Calculated properties

PBEsol on HSE06 geometries gives Ga on the Al site complexed with Li on the Al site in wurtzite AlN (charge 0, spin 1, about Cs symmetry, nucleus: Al with 4 N at 1.86 to 1.89 Å, 1.89 Å from the atom with the most spin, mean of 2 alike) (remark: the sign means little, as η is near 1) a ²⁷Al quadrupolar coupling constant of 3.11 MHz.
HSE06 gives interstitial Ta in alpha-Al2O3 (charge +2, spin 1/2, about Ci symmetry, nucleus: Al with 6 O at 1.77 to 2.22 Å, 2.33 Å from the atom with the most spin, mean of 2 alike) (remark: this charge is never the stable one) a ²⁷Al quadrupolar coupling constant of -10.9 MHz, an electric field gradient asymmetry parameter of 0.10, a Voronoi atomic spin population ρ of 0.006 electrons, a PAW-sphere s spin population of the atom of -0.003 electrons, a net p-electron spin within the atom's projector augmented-wave sphere of -0.001 electrons and an atomic d spin population ρd (PAW sphere) of 0.002 electrons.